With r²SCAN, we obtain for Mn on Si's site in zinc-blende GeSi [F-43m] a number of unpaired electrons per defect of charge 0 of 3, a number of unpaired electrons per defect of charge -1 of 4, a number of unpaired electrons per defect of charge -2 of 5, a Mn site-projected magnetic moment inside the PAW augmentation sphere, defect charge 0 of 3.65 μ_B, a Mn site-projected magnetic moment inside the PAW augmentation sphere, defect charge -1 of 3.81 μ_B and a Mn site-projected magnetic moment inside the PAW augmentation sphere, defect charge -2 of 3.99 μ_B.

With r²SCAN, we obtain for Al in an interstitial position (Alᵢ) in tetragonal TiPbO₃ (remark: a lower state may be missing) a number of unpaired electrons per defect of charge +3 of 0.0 and a number of unpaired electrons per defect of charge +2 of 1.

Calculations on an As dopant on a Mo site (AsMo) in 3R-MoS₂ with r2SCAN+rVV10 yield a number of unpaired electrons per defect of charge 0 of 1, a number of unpaired electrons per defect of charge -1 of 0.0, a number of unpaired electrons per defect of charge -2 of 1, an As site-projected magnetic moment inside the PAW augmentation sphere, defect charge 0 of -0.01 μ_B and an As site-projected magnetic moment inside the PAW augmentation sphere, defect charge -2 of 0.03 μ_B.

Calculations on a Mo dopant on an In site (MoIn) in ordered In₀.₇₅Al₀.₂₅As [P4̄3m] (ordered alloy) with r2SCAN+rVV10 (remark: the spin is unsure) yield a number of unpaired electrons per defect of charge +1 of 2 and a Mo site-projected magnetic moment inside the PAW augmentation sphere, defect charge +1 of 1.68 μ_B.

Calculations on Li in an interstitial position (Liᵢ) in monoclinic ZrO₂ [P2₁/c] with r²SCAN (remark: a lower state may be missing) yield a number of unpaired electrons per defect of charge +1 of 0.0 and a number of unpaired electrons per defect of charge 0 of 1.

With r²SCAN, we obtain for a Ni dopant on a Ba site (NiBa) in tetragonal perovskite TiBaO₃ (remark: the perfect host is probably unstable at 0 K) a number of unpaired electrons per defect of charge +2 of 2, a number of unpaired electrons per defect of charge +1 of 1, a number of unpaired electrons per defect of charge -1 of 1, a Ni site-projected magnetic moment inside the PAW augmentation sphere, defect charge +2 of 0.95 μ_B, a Ni site-projected magnetic moment inside the PAW augmentation sphere, defect charge +1 of 0.81 μ_B and a Ni site-projected magnetic moment inside the PAW augmentation sphere, defect charge -1 of 0.92 μ_B.

Calculations on a Ni dopant on a Cu site (NiCu) in Cu₂O [Pn3̄m] with r²SCAN yield a number of unpaired electrons per defect of charge 0 of 1, a number of unpaired electrons per defect of charge -1 of 0.0 and a Ni site-projected magnetic moment inside the PAW augmentation sphere, defect charge 0 of 0.64 μ_B.

Calculations on C on Al's site in ScAl7N8 [Cm] (an ordered alloy, on the 2a site with 4 N neighbours at a mean 1.91 Å) with r²SCAN (remark: the spin is unsure) yield a number of unpaired electrons per defect of charge +1 of 0.0, a number of unpaired electrons per defect of charge -1 of 0.0, a number of unpaired electrons per defect of charge -2 of 1 and a C site-projected magnetic moment inside the PAW augmentation sphere, defect charge -2 of 0.36 μ_B.